TPSS gives Zr3NbAl2C2 (P-3m1) (P-3m1 ordered phase, 0% dissimilar pairs) a D(E) averaged from about 0.4 eV below to about 0.4 eV above EF of 0.411 states/eV per atom.

r2SCAN gives TiZn7 (R-3m) (on the lattice of MnZn7) a D(E) averaged from about 0.4 eV below to about 0.4 eV above EF of 0.501 states/eV per atom.